Task: estimate the r²SCAN result for ordered Ga$_{0.2}$Al$_{0.8}$ (space group R$\bar{3}$m, #166).
Answer: DOS(E$_F$) 0.40 per eV per atom

Q: What does r²SCAN give for TaMgLaCaO$_6$ (space group Pc, #7)?
A: The absolute value of eQV_zz/h at the lanthanum nucleus is 57.2 MHz, the frequency of the uppermost La NQR line is 12.1 MHz, the electric field gradient V$_{zz}$ at Mg is 0.123 ×10²¹ V/m², the electric field gradient asymmetry η at the magnesium nucleus is 0.53, the absolute value of eQV_zz/h at the magnesium nucleus is 0.592 MHz and the frequency of the uppermost Mg NQR line is 0.169 MHz.

Task: estimate the r²SCAN result for InLa$_2$ (space group Cmcm, #63).
Answer: number of electrons in occupied 5p states per In atom 2.0 and DOS-weighted average of E − E$_F$ over occupied In 5p states -1.37 eV

Task: estimate the r²SCAN result for Cu$_5$Rh$_5$Sr$_2$ (space group Pmmm, #47).
Answer: DOS(E$_F$) 0.59 per eV per atom

Q: What does r²SCAN give for CoTaTi$_2$ (space group P4/mmm, #123)?
A: The magnetic moment at the Ti site is -0.12 Bohr magnetons, the magnetic moment at the Ta site is -0.04 Bohr magnetons and the magnetic moment at the Co site is 1.33 Bohr magnetons.

Task: estimate the r²SCAN result for Y2Ni3Ge4 (space group Cmce).
Answer: unscreened plasma energy of the conduction electrons 3.20 eV, smallest principal Drude plasma energy ħω_p 3.12 eV, lowest bulk plasmon energy 16.83 eV, plasmonic quality factor −ε$_1$/ε$_2$ at 633 nm 0.15, solar-weighted absorptance of an optically thick sample 43 % and visible transmittance T$_{vis}$ at a film thickness of 10 nm 28 %

Q: What does r2SCAN+rVV10 give for HfAu$_2$Te$_3$ (space group P2$_1$/m, #11)?
A: The NN Au–Te separation is 2.72 Å and the NN Hf–Te separation is 2.77 Å.

Task: estimate the r2SCAN+U result for MgNi2(SeO3)2Cl2 (space group C2/m).
Answer: hole eff. mass (7° from ab-plane normal) 2.4 m_e, b-axis hole mass m$_h$,b 3.6 m_e and m$_h$* (7° from a) 6.8 m_e

Q: What does r²SCAN give for Pt$_2$B (space group Fm$\bar{3}$m, #225)?
A: The Fermi-level density of states g(E$_F$) in the presence of SOC is 0.25 per eV per atom and the atomization energy per atom with SOC is 5.70 eV per atom.

Task: estimate the HSE06 result for CuLi$_5$S$_3$ (space group C2/c, #15).
Answer: computed min. direct gap 3.46 eV and computed E$_{gap}$ with SO coupling 3.45 eV

Task: estimate the r²SCAN result for LiGe (space group I4$_1$/a, #88).
Answer: Ge 4s projected DOS at the Fermi level (states/eV per Ge atom) 0.017 and Ge 4p projected DOS at the Fermi level (states/eV per Ge atom) 0.072

Task: estimate the r²SCAN result for Fe$_{14}$TiGe (space group Cmmm, #65).
Answer: E$_{form}$ -0.07 eV per atom